ScNbO4 in Cmc21 by HSE06 (remark: doubtful) => directionally averaged hole effective mass (harmonic mean) 1.831 mₑ
MgAu2SiSSe3 in Cm by LDA (remark: doubtful: the gap is so narrow that the bands may be inverted) => directionally averaged hole effective mass (harmonic mean) 0.373 mₑ
O5STi3 in P31m by r2SCAN+D3(BJ) (remark: doubtful) => directionally averaged hole effective mass (harmonic mean) 1.471 mₑ
MgAl2Se4 in Cccm by PBEsol (remark: doubtful) => directionally averaged hole effective mass (harmonic mean) 0.513 mₑ